First-principles data

YZr3N4 in P63mc | r²SCAN | bulk modulus 233 GPa
trigonal Zr11Y2C12 in P-3, trigonal | r²SCAN | bulk modulus 193 GPa
orthorhombic TiCa7N6 in Ibam, orthorhombic | r²SCAN | bulk modulus 91 GPa
orthorhombic Sn6NiHo2 in Cmmm, orthorhombic | r²SCAN | bulk modulus 71 GPa
orthorhombic VCoZnO4 in Imma, orthorhombic | r2SCAN+U | bulk modulus 181 GPa
orthorhombic Ga2Pt3GeSi3 in Pmmn, orthorhombic | r²SCAN | bulk modulus 150 GPa
Sb3AsTe2 in P3m1 | r2SCAN+D4 | bulk modulus 33 GPa
tetragonal Au2Fe6Si in I4/mmm, tetragonal | r²SCAN | bulk modulus 170 GPa
K3CaMg5Al3P8 in P1 | r²SCAN | bulk modulus 49 GPa
monoclinic Zr4HfMgN6 in C2/m, monoclinic | r²SCAN | bulk modulus 248 GPa
orthorhombic Sn3Pb5La2 in Cmmm, orthorhombic | r²SCAN | bulk modulus 49 GPa
orthorhombic Ag2Sr2SeSF2 in Pmma, orthorhombic | r2SCAN+rVV10 | bulk modulus 65 GPa
triclinic Cs9Rb10InN60 in P1, triclinic | r2SCAN+rVV10 | bulk modulus 20 GPa
tetragonal bismuthyl iodide | r2SCAN+D4 | bulk modulus 33 GPa
cubic GaCo3B in Pm-3m, cubic | r²SCAN | bulk modulus 195 GPa
Mn2Co3Sb4 in P42/m | r²SCAN | bulk modulus 60 GPa
cubic Ta3TiC4 in Pm-3m, cubic | r²SCAN | bulk modulus 323 GPa
cubic GaIn3Sb4 in P-43m, cubic | r2SCAN+rVV10 | bulk modulus 48 GPa
GaAlP2 in Pna21 | r²SCAN | bulk modulus 89 GPa
Cu5AuGe5BO18 in P1 | r2SCAN+U | bulk modulus 69 GPa
Mn17Ge3As4 in P4mm | r²SCAN | bulk modulus 60 GPa
cubic WCu3O6 in Pa-3, cubic | r2SCAN+U | bulk modulus 134 GPa
orthorhombic BiSc3N in Cmcm, orthorhombic | r²SCAN | bulk modulus 89 GPa
trigonal SnPbTa6Zr3C7 in P3m1, trigonal | r²SCAN | bulk modulus 216 GPa